Calculated properties

ωB97X-D3(BJ) run on gaseous PF2, name: phosphorus difluoride finished: zero-point energy = 0.130 eV
CCSD(T)//ωB97X-D3(BJ) run on gaseous MoCl2Br, name: bromodichloromolybdenum (remark: not checked against measurements) finished: vertical ionization energy = 8.99 eV, adiabatic ionization energy = 8.86 eV, vertical electron affinity = 1.87 eV, adiabatic electron affinity = 2.58 eV, anion vertical detachment energy = 3.15 eV
LAK run on cadmium palladium oxide (CdPd₃O₄) (Pm-3n), r2SCAN structure (remark: it has a gap, or nearly one, in some functional, so may be no metal) finished: mean Fermi velocity = 1.93 ×10⁵ m/s
HSE06 (partly with r2SCAN force constants) + T-matrix and Boltzmann transport run on zinc-blende AlAs (F-43m), interstitial O, charge -2, no free-carrier scattering (remark: the same calculation in r2SCAN missed its lab check on dopants that give free carriers; the defect's scattering is probably a little low) finished: threshold defect concentration (lowering the lattice thermal conductivity at 300 K by 10%) = 2.8e+18 cm⁻³, threshold defect concentration (lowering the lattice thermal conductivity at 300 K by 50%) = 3.8e+19 cm⁻³
r2SCAN + T-matrix and Boltzmann transport run on 3C-GaP, oxygen replacing phosphorus, charge -1, no free-carrier scattering, 1e20 defects/cm³ (remark: this method missed its lab check on dopants that give free carriers; the defect's scattering is probably a little low) finished: mean phonon-defect scattering rate (0.5 THz) = 0.036 ns⁻¹, mean phonon-defect scattering rate (1 THz) = 0.65 ns⁻¹, mean phonon-defect scattering rate (1.5 THz) = 4.7 ns⁻¹, mean phonon-defect scattering rate (2 THz) = 31 ns⁻¹, mean phonon-defect scattering rate (3 THz) = 86 ns⁻¹
scalar-relativistic MP2 run on an isolated pair of neutral H and In atoms, lowest electronic state found, spin-unrestricted (remark: unlike r2SCAN's) finished: net number of unpaired spins (0.8 Å apart) = 0.00
B2GP-PLYP-D3(BJ)//ωB97X-D3(BJ) run on gaseous PbS2, name: lead disulfide (remark: not checked against measurements; spin-contaminated) finished: vertical ionization energy = 9.44 eV
HISS + transition-state theory with r2SCAN prefactors run on interstitial H in a-InGaZnO₄ at a reduced density of 4.75 g/cm³, mean over samples (remark: a learned potential made the glass; the activation energy is too high, to judge by measurements) finished: activation energy of the defect's diffusivity (charge +1, 100 to 400 °C) = 1.59 eV
DD-RSH-CAM run on β-MoSi₂ (P6₂22), selenium replacing silicon finished: distance from the Se atom to its nearest neighbour, Mo (charge +2) = 2.55 Å, displacement of the Se atom from the lattice site (charge +2) = 0.01 Å
HSE06-D3(BJ)//r2SCAN+rVV10 run on (0001) surface of β-Si₃N₄ terminated by OH (6.0 nm⁻²) and NH (6.0 nm⁻²), etch step (*N)2SiF2 + HF(g) + NH3(g) → (*N)SiF3 + *NH + NH3(g) (HF breaking the Si-N back bond, with NH3 as the proton's relay; once the site has reacted with 1 HF; the site also has a dative bond to *NH2), 1.50 nm² cell (remark: r2SCAN+rVV10 missed its lab check on barriers; a higher saddle may lie on the way; a lower adsorbed state, with the proton already passed, may exist; a lower path may exist; a proton is already shared or passed in the adsorbed state; the saddle covers only a later part of the step; the surface is metastable, as it has a lower form) finished: activation barrier (from the adsorbed state) = 1.72 eV
BEEF-vdW on rescaled rev-vdW-DF2 geometries run on Ir(100) slab with a single Co-for-Ir substitution at 1.8 Å depth (remark: the same calculation in rev-vdW-DF2 missed its lab check on pure metals; the real surface reconstructs, unlike this one; its moment differs between functionals, so its structure may too) finished: substitution energy (Co taken from ferromagnetic solid Co, Ir returned to solid Ir) = 0.09 eV, segregation energy (from the like site 3.8 Å deep, negative if this site is favored) = -0.09 eV
r²SCAN run on AlN:B (16.7 cat%), layered hexagonal structure with the layers fixed flat, clamped to the wurtzite phase's (0001) plane at +1% biaxial strain, one quasi-random Al40B8N48 cell (remark: not checked against measurements) finished: lattice constant a = 3.052 Å, lattice constant c = 4.724 Å
scalar-relativistic r2SCAN run on free pair of neutral palladium and lanthanum atoms, lowest electronic state found, classical scattering by the repulsive part of the potential, Pd striking La at rest, by laboratory energy (remark: not checked against measurements) finished: nuclear stopping cross section (at 177 eV) = 439 eV Å², nuclear stopping cross section (at 530 eV) = 892 eV Å², nuclear stopping cross section (at 1766 eV) = 1740 eV Å², nuclear stopping cross section (at 5298 eV) = 2850 eV Å²
optB88-vdW//rev-vdW-DF2 run on adsorbed CH₃C(CH₂)N on Si-terminated TaSi₂(10-12) (remark: the same calculation in rev-vdW-DF2 missed its lab check; the surface itself rearranges) finished: formation energy (against CH4(g), NH3(g) and H2(g)) = 1.64 eV
r²SCAN run on intermetallic Ca₇Ni₄Sn₁₃ (P4/m), r2SCAN structure finished: product ρλ of resistivity and mean free path (constant mean free path, along a) = 45.9 ×10⁻¹⁶ Ω m², product ρλ of resistivity and mean free path (constant mean free path, along c) = 16.3 ×10⁻¹⁶ Ω m², product ρλ of resistivity and mean free path (constant mean free path, from the conductivity's mean over directions) = 28.6 ×10⁻¹⁶ Ω m²
PBEsol run on intermetallic PtHg₂ (P4/mmm), r2SCAN structure (remark: the lattice has imaginary phonons at 295 K in one or more functionals) finished: product ρλ of resistivity and mean free path (constant mean free path, along a) = 11.9 ×10⁻¹⁶ Ω m², product ρλ of resistivity and mean free path (constant mean free path, along c) = 18.3 ×10⁻¹⁶ Ω m², product ρλ of resistivity and mean free path (constant mean free path, from the conductivity's mean over directions) = 13.5 ×10⁻¹⁶ Ω m²
PBEsol run on tetragonal (P42/nmc) Hf0.5Zr0.5O2 with Y on 3.12% of the cation sites and H on 1.56% of the anion sites, stress-free, one quasi-random Zr16Hf15YO63H cell (remark: the same calculation in r2SCAN+rVV10 missed its lab check; functionals disagree widely) finished: mean static permittivity (at fixed strain) = 63.5, lowest principal static permittivity (at fixed strain) = 19.3, middle principal static permittivity (at fixed strain) = 84.5, highest principal static permittivity (at fixed strain) = 86.6
RPBE//rev-vdW-DF2 run on C2 loss from cyclo[C(CC)CCHCHCHCH]* on Mo(111) to give cyclo[CCCHCHCHCH]* and C2* (remark: not checked against measurements) finished: reaction energy (each species adsorbed separately) = -0.38 eV
a collision-limit estimate on PBE0-D3(BJ) run on gas-phase reaction Ga(acnac)3 → Ga(acnac)2 + acnac, acnac: 4-methylamino-3-penten-2-onato (remark: not checked against measurements) finished: log10 of an upper bound on the high-pressure rate constant in s⁻¹ (200 °C) = -15.0, log10 of an upper bound on the high-pressure rate constant in s⁻¹ (300 °C) = -8.5, log10 of an upper bound on the high-pressure rate constant in s⁻¹ (400 °C) = -4.0
PBE0-D3(BJ)//ωB97X-D3(BJ) run on gas-phase dissociative electron attachment e⁻ + BCl3(SMe2) → BCl2(SMe2)⁻ (as loosely held pieces) + Cl (remark: not checked against measurements) finished: thermochemical threshold energy at 0 K = 3.78 eV
HSE06 on r2SCAN+rVV10 geometries run on antipolar orthorhombic (Pbca) ZrO2 with Si on 6.25% of the cation sites, clamped to the polar phase's (001) plane at -1% biaxial strain, in its own lowest orientation, one quasi-random Zr30Si2O64 cell (remark: not checked against measurements) finished: calculated band gap (counting any defect levels) = 5.08 eV
r2SCAN with spin–orbit coupling run on B2 HgMg, r2SCAN structure finished: ballistic conductance per area (across the (001) plane) = 0.789 ×10¹⁵ S/m², ballistic conductance per area (across the (110) plane) = 0.860 ×10¹⁵ S/m², ballistic conductance per area (across the (111) plane) = 0.900 ×10¹⁵ S/m²
r2SCAN+rVV10 run on dried amorphous SiO2, with strained, exposed Si and 1.4 free OH per nm², reaction [C4H9S]* + MoO2Cl2 → Cl* + [C4H9S]MoO2Cl at a full inhibitor layer of butanethiol (bound by BuSH → C4H9S* + H*; 0.7 per nm²), 1.45 nm² cell (remark: one patch of a glass that a learned potential made; the slab has a lower form) finished: Bader charge of the reacting Si atom at the transition state = 3.21 e, Bader charge of the reacting S atom at the transition state = -0.50 e, Bader charge of the reacting Mo atom at the transition state = 2.38 e, Bader charge of the reacting Cl atom at the transition state = -0.72 e
optB88-vdW//rev-vdW-DF2 run on the reaction Al(N(CH3)2)(C2H5)* → Al(C2H5)* + N(CH3)2* on Al-terminated Al3Ta(110) (remark: this method puts whole depositions too far uphill) finished: reaction energy (each species adsorbed separately) = 0.54 eV
RPBE//rev-vdW-DF2 run on reaction H2* + Cl* → HCl* + H* on Rh(111) precovered with 6.0 I per nm², 1.01 nm² cell (remark: DFT didn't follow the whole path; it binds differently on the clean surface; the clean surface's value is doubtful) finished: energy of the transition state less that on the clean surface, both relative to the gas = 0.80 eV
PBE0-D3(BJ) run on gaseous Mo(O)Me4 finished: dipole moment = 2.11 D, HOMO energy = -7.27 eV, calculated HOMO-LUMO gap = 4.59 eV, zero-point energy = 384.2 kJ/mol, standard entropy at 298 K = 417 J/(mol K), harmonic wavenumber of the strongest infrared band = 1055 cm-1
RPBE//rev-vdW-DF2 run on AlCl4 adsorbed on Al-terminated RuAl(100) (remark: the same calculation in rev-vdW-DF2 missed its lab check) finished: formation energy (against Al(s), HCl(g) and H2(g)) = -6.10 eV
r2SCAN+rVV10//rev-vdW-DF2 run on bond cleavage in SiHN(CH₃)₂* to yield N(CH₃)₂* and SiH* on the Si-terminated HfSi(210) slab (bulk cell with b < c < a) (remark: not checked against measurements) finished: reaction energy (each species adsorbed separately) = 0.79 eV
harmonic transition-state theory on r2SCAN+rVV10//rev-vdW-DF2 run on CHCHCCH* dissociation to CHCHC* and CH* on the mixed Ni/Si termination of NiSi(010) (b < a < c setting) (remark: the same calculation in rev-vdW-DF2 missed its lab check on barriers; a much lower path may exist) finished: log10 of the forward rate constant in s⁻¹ (200 °C) = -6.2, log10 of the forward rate constant in s⁻¹ (300 °C) = -2.9, log10 of the forward rate constant in s⁻¹ (400 °C) = -0.6, log10 of the backward rate constant in s⁻¹ (300 °C, per site at unit coverages) = -4.8
optB88-vdW//r2SCAN+rVV10 run on bare W(110) surface, reaction Mo(CO)6 → Mo(CO)5* + CO* at a full inhibitor layer of pyrrole (bound by pyrrole → C4H4N* + ½ H2; 4.7 per nm²), less one molecule per cell,, 1.48 nm² cell (remark: not checked against measurements) finished: reaction energy (from the separated reactants to the adsorbed products) = -1.46 eV
transition-state theory on RPBE//r2SCAN+rVV10 run on bare Si(001) slab with 2×1 surface periodicity, reaction GeH3SiH3(g) → GeH2SiH3* + H* (dissociative adsorption) at the two atoms of one dimer (bare Si and bare Si), 2.36 nm² cell (remark: r2SCAN+rVV10 missed its lab check on barriers) finished: log10 of the rate of crossing the barrier in s⁻¹ (from the gas at 1 Torr, per free site, 400 °C) = -0.6, log10 of the rate of crossing the barrier in s⁻¹ (from the gas at 1 Torr, per free site, 600 °C) = -0.1, log10 of the rate of crossing the barrier in s⁻¹ (from the gas at 1 Torr, per free site, 800 °C) = 0.3, log10 of the rate of crossing the barrier in s⁻¹ (from the gas at 1 Torr, per free site, 1000 °C) = 0.5
r2SCAN+rVV10 run on SiH2(NEt2)2 adsorbed on hydroxylated monoclinic HfO2(-111), with 2.3 terminal OH and 2.3 bridging OH per nm², coverage 0.57 per nm², intact finished: net Bader charge on the adsorbate = 0.21 e, vacuum level shift on adsorption = -0.34 eV